DFT results

PBE predicts that Si$_{3}$C$_{5}$ (P3m1, #156) (remark: doubtful) has an enthalpy of mixing ΔH$_{mix}$ with respect to pure P63/mmc carbon and P63/mmc silicon of 209.5 meV/atom.

TPSS gives Si$_{5}$C$_{3}$ (P3m1, #156) (remark: doubtful: it includes the strain energy of another functional's geometry) an enthalpy of mixing ΔH$_{mix}$ with respect to pure P63/mmc carbon and P63/mmc silicon of 47.83 meV/atom.

PBEsol predicts that Si$_{7}$C (P3m1, #156) (remark: doubtful: it includes the strain energy of another functional's geometry) has an enthalpy of mixing ΔH$_{mix}$ with respect to pure P63/mmc carbon and P63/mmc silicon of 225.6 meV/atom.